Crystal; Case; Method; Remark; Result
bare Cu(111) surface; "reaction Ru(tmm)(CO)3 → Ru(CO)3* + tmm* (Ru(tmm)(CO)3 = tricarbonyl(trimethylenemethane)ruthenium) at a full inhibitor layer of butanoic acid (bound by nPrCOOH → C4H7O2* + ½ H2; 6.1 per nm²), less one molecule per cell,, 1.48 nm² cell"; r2SCAN+rVV10; "an unconfirmed saddle; the inhibitors move aside, over an unknown barrier"; "shortest of the 4 reacting Ru–C distances at the transition state 3.41 Å; reacting Ru-C distance at the transition state, longest of 4 4.65 Å; reacting C-Cu distance at the transition state 3.01 Å"
a-HfO2 surface covered with fluorine at 6.7 atoms/nm²; Mo(CO)6 adsorbed, 1.19 nm² cell; optB88-vdW//r2SCAN+rVV10; "not checked against measurements; includes a rearrangement of the surface; one patch of a glass that a learned potential made; the slab has a lower form"; adsorption energy for molecular (undissociated) adsorption, negative if favourable -0.93 eV
bare Ru(0001) surface; "H2O adsorbed on a full inhibitor layer of N,N-dimethylaniline (bound by PhNMe2 → C8H10N* + ½ H2; 1.9 per nm²), 1.57 nm² cell"; optB88-vdW//r2SCAN+rVV10; r2SCAN+rVV10 missed its lab check on layers' densities and losses; adsorption energy for molecular (undissociated) adsorption, negative if favourable -0.42 eV
TiN(111), with a full layer of O in the places of the next N, and H on one O in three; reaction Ru(acac)2(CO)2 → Ru(acac)2(CO)* + CO (Ru(acac)2(CO)2 = bis(acetylacetonato)dicarbonylruthenium), 1.62 nm² cell; r2SCAN+rVV10; -; product-state length of the newly formed Ru–O bond 2.19 Å
bare W(110) surface; "reaction MoO2Cl2 → MoO2Cl2* (between the inhibitors) at a full inhibitor layer of ethanol (bound by EtOH → C2H5O* + ½ H2; 6.7 per nm²), less one molecule per cell,, 1.48 nm² cell, gas at 10 Pa"; transition-state theory on optB88-vdW//r2SCAN+rVV10; "not checked against measurements; from a constrained structure, not a true saddle; other bonds change too; the adsorbed precursor is ionized, so this holds only at about one per cell; the inhibitors move aside, over an unknown barrier; the reference layer relaxed to a lower form; the top may be a constrained point on the way into the layer; with estimated vibrations"; "log₁₀ of the net reaction rate per surface site (s⁻¹) at 250 °C, side reactions ignored 2.2; log₁₀ of the net reaction rate per surface site (s⁻¹) at 400 °C, side reactions ignored 1.5; log₁₀ of the net reaction rate per surface site (s⁻¹) at 550 °C, side reactions ignored 1.2"
amorphous Al2O3 with 7.2×10¹⁴ OH/cm²; reaction O-H* + SiMe2(NMe2)2 → O-SiMe2(NMe2)* + HNMe2 (SiMe2(NMe2)2 = bis(dimethylamino)dimethylsilane), 1.11 nm² cell; HSE06-D3(BJ)//r2SCAN+rVV10; "not checked against measurements; one patch of a glass that a learned potential made; the slab has a lower form"; "energy of the adsorbed products relative to the separated reactants -1.61 eV; product desorption energy 0.47 eV"
(0001) surface of β-Si3N4 bearing 6.0 chlorine atoms and 6.0 NH groups per square nanometer; bis(ethylcyclopentadienyl)ruthenium adsorbed, 1.50 nm² cell; r2SCAN+rVV10; -; "change in surface dipole moment per simulation cell upon adsorption (positive when its positive end faces outward) 0.01 e Å; shift in the adsorption energy due to zero-point vibrations 0.01 eV; entropy change on adsorption (harmonic approximation, 250 °C, 1 bar) -176 J/(mol K)"
amorphous SiO2 with 4.1 OH per nm²; "reaction [C4H12NSi]* + CoCp(CO)2 → [C4H12NSi]Co(C5H5)(CO)* + CO (CoCp(CO)2 = dicarbonyl(cyclopentadienyl)cobalt) at a full inhibitor layer of bis(dimethylamino)dimethylsilane (bound by SiMe2(NMe2)2 + H* → SiC4H12N* + C2H7N; 2.1 per nm²), 1.45 nm² cell, gas at 10 Pa"; transition-state theory on HSE06-D3(BJ)//r2SCAN+rVV10; "not checked against measurements; its electronic state is in doubt; one patch of a glass that a learned potential made; the slab has a lower form; with estimated vibrations"; "log₁₀ of the net reaction rate per surface site (s⁻¹) at 150 °C, side reactions ignored -17.8; log₁₀ of the net reaction rate per surface site (s⁻¹) at 250 °C, side reactions ignored -14.4; log₁₀ of the net reaction rate per surface site (s⁻¹) at 350 °C, side reactions ignored -12.2"
(0001) facet of hexagonal La2O3 bearing 10.0 hydroxyl (OH) groups per square nanometer; "reaction [C6H6N]* + HfCl4 → Cl* + [C6H6N]HfCl3 at a full inhibitor layer of aniline (bound by aniline + OH* → C6H6N* + H2O; 3.3 per nm²), 1.20 nm² cell, gas at 10 Pa"; transition-state theory on rev-vdW-DF2//r2SCAN+rVV10; "not checked against measurements; from a constrained structure, not a true saddle; the constraint may raise the top; the products lie above the transition state; the slab has a lower form; the surface has many forms, and lower ones may exist; with estimated vibrations"; "Arrhenius activation energy referenced to the adsorbed state at 250 °C 0.45 eV; lg(k/s⁻¹) for the reaction starting from the adsorbed state, 250 °C 8.8; log10 γ (γ = reaction probability per collision) at 250 °C -5.8"